Computed values

[DFT-r2SCAN] Cs3Na2TaO5 [C2/c], temperature: 300: highest principal lattice thermal conductivity (LTC) at 300 K from an r2SCAN phonon BTE calculation = 0.98 W/mK, mean κ_lat at 300 K with no phonon–isotope scattering (r2SCAN phonon BTE) = 0.72 W/mK, four-phonon contribution to the total scattering rate of heat-carrying phonons at 300 K (BTE, r2SCAN) = 17 %, phonon mean free path at 50% cumulative lattice thermal conductivity at 300 K (BTE, r2SCAN) = 3.6 nm
[DFT-r2SCAN] Mg₂HgF₆ [P3̄1m]: highest principal lattice thermal conductivity (LTC) at 300 K from an r2SCAN phonon BTE calculation = 4.86 W/mK, phonon mean free path at 50% cumulative lattice thermal conductivity at 300 K (BTE, r2SCAN) = 18.6 nm, mean κ_lat at 300 K with no phonon–isotope scattering (r2SCAN phonon BTE) = 4.52 W/mK, four-phonon contribution to the total scattering rate of heat-carrying phonons at 300 K (BTE, r2SCAN) = 9 %